Simulation summary

RbSnPSe4 (P21/m) was studied in r²SCAN+rVV10, where its average volume per atom equals 29 Å³ per atom.
Within DFT (r2SCAN), Pd9Mg2As (P4/mmm, tetragonal) is found to have a σ_abs/V for a small spherical nanoparticle in water at λ = 400–700 nm of 14 μm²/μm³ and a σ_abs/V for a small spherical nanoparticle in water at λ = 700–1350 nm of 4.3 μm²/μm³.
Na3PuO6H2 (Fdd2, orthorhombic) was studied in r²SCAN shifted to the HSE06 gap, where its refractive index n (λ → ∞) equals 1.82, its high-frequency relative permittivity equals 3.30, its n(589 nm) equals 1.87, its birefringence Δn at long wavelengths equals 0.128, its 589 nm birefringence equals 0.137 and its reciprocal dispersive power equals 19.
La6As2P3Te (C2/m, monoclinic) was studied in r²SCAN+rVV10, where its ρλ along the worst axis equals 51.7 ×10⁻¹⁶ Ω m².
Ru2O2F3 (C2/c) was studied in DFT (r2SCAN), where its electric field gradient (EFG) Vzz at ruthenium nuclei equals -14.0 ×10²¹ V/m², its asymmetry parameter of the electric field gradient at Ru equals 0.25, its modulus of the ruthenium nuclear quadrupole coupling e²Qq/h equals 156 MHz, its Ru NQR frequency ν_NQR (highest line) equals 46.1 MHz, its electric field gradient (EFG) Vzz at oxygen nuclei equals -11.8 ×10²¹ V/m² and its asymmetry parameter of the electric field gradient at O equals 0.13.
Within hybrid DFT (HSE06), Na2GaRhO4 (P2/m) is found to have a theoretical minimum direct band gap of 3.38 eV and a theoretical SOC-corrected band gap of 3.38 eV.
Within DFT (r2SCAN), Ca2Ir3PdSn4 (P-4m2) is found to have a lightness (L*) of 79, an a* coordinate in CIELAB color space of 2, a CIELAB b* of 9 and a chroma (C*ab) of 9.
Within DFT (r2SCAN), La3Ni4Si4 (Immm) is found to have a stiffness matrix element C44 of 50.5 GPa, a stiffness matrix element C55 of 30.0 GPa and a stiffness matrix element C66 of 39.0 GPa.